a single Al atom adsorbed on the Cu(110) surface at a biaxial tensile strain of 1.5% was studied in r²SCAN+rVV10, where its distance to the nearest Cu atom (at its lowest site) equals 2.40 Å, its height above the clean surface's outermost atom (at its lowest site) equals 1.17 Å, its Bader charge (at its lowest site) equals 0.99 e and its magnitude of its Hirshfeld spin moment (at its lowest site) equals 0.00 μB.